Calculated properties

- interstitial H near the interface of Al2O3 on cation-terminated In0.5Ga0.5As(001), 0.4 Å into the amorphous Al2O3 from interface 1, the upper cation-terminated (001) face of In0.5Ga0.5As against Al2O3, bonded to 1 O at charge +1, bonded to 1 In at charge -1: r²SCAN (remark: one site in one model; one charge is only metastable; includes a wider rearrangement of the stack; not converged with the cell's size; the same calculation in HSE06 missed its lab check) E(+1/-1) − E<sub>V</sub>, with E<sub>V</sub> of In<sub>0.5</sub>Ga<sub>0.5</sub>As 0.84 eV